With DFT (r2SCAN), we obtain for AlAs (aluminium arsenide) a net magnetization of 0.00 μB/atom.
Calculations on cubic YbHg₂In (Fm-3m) with r2SCAN+rVV10 yield a net magnetization of 0.00 μB/atom.
Calculations on Dy₃Al₅O₁₂ garnet with DFT (r2SCAN) (remark: 4f moments left out) yield a net magnetization of 0.00 μB/atom.
With r2SCAN+rVV10, we obtain for rhombohedral K₃BaSrBi₃S₈ (R-3m) a net magnetization of 0.00 μB/atom.
Calculations on orthorhombic Li₃Mg₂NbO₆ (Fddd) with DFT (r2SCAN) yield a net magnetization of 0.00 μB/atom.
Calculations on Sc2TiN3 (P4/nmm) with LAK yield a net magnetization of 0.00 μB/atom.
Calculations on Y3GeSi4 (Amm2) with hybrid DFT (HSE06) yield a net magnetization of 0.00 μB/atom.
Calculations on CaB2O2(OH)4 (C2/c) with DFT (r2SCAN) yield a net magnetization of 0.00 μB/atom.
With DFT (r2SCAN), we obtain for GaSbO4 (P21212) a net magnetization of 0.00 μB/atom.
Calculations on hexagonal CsIr₃O₆ (P6₃/m) with DFT (r2SCAN) (remark: the magnetic order is undecided) yield a net magnetization of 0.06 μB/atom.
Calculations on orthorhombic MnAl₆ (Cmcm) with DFT (r2SCAN) yield a net magnetization of 0.00 μB/atom.
With DFT (r2SCAN), we obtain for hexagonal Ti₆Sn₃C₄ (P-6m2) a net magnetization of 0.00 μB/atom.
With DFT (r2SCAN), we obtain for clinoenstatite-type magnesium metagermanate a net magnetization of 0.00 μB/atom.
With DFT (PBEsol), we obtain for rhombohedral Fe₃NiSi₄ (R3) a net magnetization of 0.25 μB/atom.
Calculations on orthorhombic Cd₃TeSe₂ (Fdd2) with r2SCAN+rVV10 yield a net magnetization of 0.00 μB/atom.
Calculations on orthorhombic Mo₃Ge₂Si₄ (Fmmm) with DFT (r2SCAN) yield a net magnetization of 0.00 μB/atom.
With SCAN, we obtain for Sr8Ru15Sb16 (P-4m2) a net magnetization of 0.00 μB/atom.
Calculations on orthorhombic ZnAl₄Se₃ (Pmn2₁) with r2SCAN+rVV10 yield a net magnetization of 0.00 μB/atom.
Calculations on BaNd2Ir2H12Te (P21/m) with DFT (r2SCAN) (remark: 4f moments left out) yield a net magnetization of 0.00 μB/atom.
With DFT (r2SCAN), we obtain for orthorhombic Ti₂Si (Immm) a net magnetization of 0.00 μB/atom.
With DFT (r2SCAN), we obtain for Ga3AlP4 (P-43m) a net magnetization of 0.00 μB/atom.
With DFT (r2SCAN), we obtain for Zn5Sb4O15 (P3c1) a net magnetization of 0.00 μB/atom.
Calculations on WC (Pm-3m) with DFT (r2SCAN) yield a net magnetization of 0.00 μB/atom.
With DFT (LDA), we obtain for hexagonal Ni₆GeP₂ (P-62c) a net magnetization of 0.00 μB/atom.